Calculated properties

Within r2SCAN+rVV10, La₂O₂S(0001) with a NiAl(110) overlayer, lattice match 2 (remark: this method failed a lab check: work of separation) is found to have a work of interfacial separation of 1.03 J m-2.
R-3m Ba3Nb2O8(01-12) on P213 ZrOS(110) was studied in r2SCAN+rVV10, where its work of interfacial separation equals 1.52 J m-2, its minimum interfacial distance equals 2.14 Å and its interfacial dipole equals -2.41 eV.
Within r2SCAN+rVV10, Si₂N₂O(110) with a CuAlS₂(103) overlayer is found to have a work of interfacial separation of 1.68 J m-2, a minimum interfacial distance of 1.79 Å and an interfacial dipole of 0.859 eV.
Within r2SCAN+rVV10, the ZrC(001)–In(101) interface is found to have a work of separation (WoS) of 1.66 J m-2, a work of adhesion Wad (at most 2γ_metal) of 1.03 J m-2, a contact angle θ of 0 ° and an interfacial separation of 2.55 Å.
Mo₃Al₂C(100) with a Fe₂B(001) overlayer was studied in r2SCAN+rVV10, where its work of interfacial separation equals 4.54 J m-2, its minimum interfacial distance equals 1.55 Å and its work function of Fe₂B minus that of Mo₃Al₂C equals 0.966 eV.
Within r2SCAN+rVV10, ferroelectric orthorhombic HfO₂(100) with a bcc W(110) overlayer, lattice match 2 (remark: this method failed a lab check: work of separation) is found to have a work of interfacial separation of 2.23 J m-2.
Fd-3m LaRu2(110) on Pnma YAlO3(001) was studied in r2SCAN+rVV10 (remark: this method failed a lab check: work of separation), where its work of interfacial separation equals 2.06 J m-2.
ScAlN₂(100) [wurtzite (11-20)] with a BaZnF₄(110) overlayer, lattice match 2 was studied in r2SCAN+rVV10, where its work of interfacial separation equals 2.03 J m-2, its minimum interfacial distance equals 1.77 Å and its interfacial dipole equals -1.21 eV.